Computed values

DD-PBE0 on HSE06 geometries predicts that Cl on O's site next to Mg on Zr's site in monoclinic ZrO2 [P21/c] (charge -2, spin 1/2, on the O site with 3 Zr at a mean 2.09 Å, about C1 symmetry, nucleus: O with 4 Zr at 2.12 to 2.29 Å, 2.12 Å from the atom with the most spin) has an isotropic hyperfine parameter a for ¹⁷O of 1.23 MHz, an A_dip(¹⁷O) (A∥ = A_iso + 2A_dip) of -6.50 MHz, a quadrupolar coupling constant χ of oxygen-17 of -0.36 MHz and an atomic spin population (Voronoi partitioning) of 0.072 electrons.
r²SCAN on HSE06 geometries gives a defect pair of Al substituting for Hf and Ti substituting for Hf (Al_Hf–Ti_Hf) in HfZrO4 (hafnium zirconate) [#7] (polar orthorhombic phase, Hf and Zr in alternate (001) planes, charge 0, spin 1/2, about C1 symmetry, nucleus: O with 1 Ti at 1.84 Å, 1 Zr at 2.26 Å and 1 Hf at 2.37 Å, 2.77 Å from the atom with the most spin) (remark: a lower, rearranged state exists; in a test radical the isotropic part was over 25% off the all-electron value) an isotropic hyperfine parameter a for ¹⁷O of -9.06 MHz and an A_dip(¹⁷O) (A∥ = A_iso + 2A_dip) of -6.73 MHz.
DD-PBE0 on HSE06 geometries predicts that Al on Hf's site next to Zr on Hf's site in monoclinic HfO2 [P21/c] (charge 0, spin 1/2, about C1 symmetry, nucleus: O with 3 Hf at 2.04 to 2.17 Å, 2.74 Å from the atom with the most spin) (remark: a lower, rearranged state exists) has an isotropic hyperfine parameter a for ¹⁷O of -8.66 MHz, an A_dip(¹⁷O) (A∥ = A_iso + 2A_dip) of -7.49 MHz, a quadrupolar coupling constant χ of oxygen-17 of 1.21 MHz and an atomic spin population (Voronoi partitioning) of 0.042 electrons.
DD-PBE0 on HSE06 geometries predicts that S substituting for O (S_O) in sapphire (aluminium oxide) (charge +1, spin 1/2, about C2 symmetry, nucleus: O with 4 Al at 1.83 to 1.98 Å, 2.91 Å from the atom with the most spin, mean of 2 alike) (remark: this charge is never the stable one) has an isotropic hyperfine parameter a for ¹⁷O of -2.63 MHz, an A_dip(¹⁷O) (A∥ = A_iso + 2A_dip) of -2.17 MHz and an atomic spin population (Voronoi partitioning) of 0.011 electrons.
PBEsol on HSE06 geometries predicts that a defect pair of Sc substituting for Mg and a Mg vacancy defect (Sc_Mg–Vac_Mg) in MgO (magnesia) (charge 0, spin 1/2, about Cs symmetry, nucleus: O with 5 Mg at 2.14 to 2.22 Å, with the most spin) (remark: HSE06, which gave the structure, may spread the hole too far) has an isotropic hyperfine parameter a for ¹⁷O of -22.2 MHz, an A_dip(¹⁷O) (A∥ = A_iso + 2A_dip) of -67.5 MHz, a quadrupolar coupling constant χ of oxygen-17 of -7.83 MHz and an atomic spin population (Voronoi partitioning) of 0.462 electrons.
DFT-HSE06 predicts that Pb substituting for Ga (Pb_Ga) in monoclinic gallia (charge 0, spin 1/2, on the Ga site with 6 O at a mean 2.00 Å, about Cs symmetry, nucleus: O with 3 Ga at 1.87 to 2.07 Å and 1 Pb at 2.28 Å, 2.28 Å from the atom with the most spin) (remark: this charge is never the stable one) has an isotropic hyperfine parameter a for ¹⁷O of -56.8 MHz, an A_dip(¹⁷O) (A∥ = A_iso + 2A_dip) of -14.2 MHz, a quadrupolar coupling constant χ of oxygen-17 of -2.63 MHz, an asymmetry of the EFG tensor of 0.47, an atomic spin population (Voronoi partitioning) of 0.085 electrons and a spin-up minus spin-down s occupation in the atom's PAW sphere of 0.007 electrons.
r²SCAN on HSE06 geometries predicts that a defect pair of Hf substituting for Si and a Cu interstitial defect (Hf_Si–Cu_i) in alpha-quartz silicon dioxide [#154] (charge +2, spin 1/2, about C1 symmetry, nucleus: O with 2 Si at 1.62 to 1.65 Å, 2.61 Å from the atom with the most spin) (remark: in a test radical the isotropic part was over 25% off the all-electron value) has an isotropic hyperfine parameter a for ¹⁷O of -10.9 MHz and an A_dip(¹⁷O) (A∥ = A_iso + 2A_dip) of -3.14 MHz.